DFT results

MgCu2SnS4 (space group I-42m, #121) by TPSSh -> calculated energy gap 1.13 eV [experiment: band gap 1.6 eV]
In4AlAs2P3 (space group Imm2, #44) by Hartree-Fock+SOC -> calculated energy gap 6.99 eV
YAsTe (space group P4/nmm, #129), under 4.5 GPa pressure by r2SCAN meta-GGA -> calculated energy gap 0.00 eV
Ag2AsS3 (space group Imm2, #44), -4.5% biaxial strain parallel to (100) by HSE06 hybrid DFT (remark: doubtful: it relaxed to a cell whose proportions differ from the given one's by over 8%) -> calculated energy gap 0.00 eV
MgTi2O4 (space group Fd-3m), -1% uniaxial strain along [001] by GFN1-xTB (tight binding) -> calculated energy gap 0.00 eV
PtSnTe3S (space group P3m1, #156) by v2-sregTM -> calculated energy gap 0.00 eV
Bi2WO6 (space group Aea2, #41), -2.25% [010] uniaxial strain, lateral dimensions fixed by GW (G₀W₀@HSE06) -> calculated energy gap 3.65 eV
AsP5 (space group Cm, #8) by DFT-LDA (remark: doubtful: it relaxed to a cell whose proportions differ from the given one's by over 8%) -> calculated energy gap 0.00 eV
BaNiSO (space group Cmcm) by HSE06 hybrid DFT -> calculated energy gap 0.00 eV
Ta4Mo3 (space group R-3m, #166) by HSE06 hybrid DFT -> calculated energy gap 0.00 eV
NbCo (space group P4/mmm) by HSE12s -> calculated energy gap 0.00 eV
InGa3P3As (space group R3m, #160), in the InGa3P3Sb lattice by HSE06 hybrid DFT -> calculated energy gap 0.74 eV
ZrSnO4 (space group Cmmm), at 8 GPa by rSCAN -> calculated energy gap 3.05 eV
Ga4AlAs3Sb2 (space group R3m, #160) by HISS -> calculated energy gap 0.75 eV
Sc3Ti3Ru2Al4 (space group I4/mmm, #139), [100], [001] shear strain component = +2.25% by AM05 -> calculated energy gap 0.00 eV
MgCu3B (space group P6_3/mmc, #194) by HSE06 hybrid DFT -> calculated energy gap 0.00 eV
YScO4 (space group Cm) by HSE06 hybrid DFT -> calculated energy gap 5.47 eV
InAsO4 (space group I4_1/amd, #141) by HSE06 hybrid DFT -> calculated energy gap 3.82 eV
Cd2SSe (space group I4_1/amd, #141) by DFT-LDA -> calculated energy gap 0.00 eV
Cd3In2GaP3Se3 (space group Cm), -0.8% biaxial strain in the (010) plane by DFT (PBEsol) -> calculated energy gap 0.55 eV
pyrite-type PtAs2 by HSE06 hybrid DFT -> calculated energy gap 0.69 eV [experiment: band gap 0.8 eV (thermal gap)]
Pb2Zn2S3Te (space group Pm) by HISS -> calculated energy gap 2.46 eV
In2AlNAs2 (space group I-4m2, #119), ε_biax = +1% in the (001) plane, all other strains zero by WC -> calculated energy gap 0.00 eV
InNbO4 (space group I4_1md, #109) by HSE06 hybrid DFT -> calculated energy gap 3.75 eV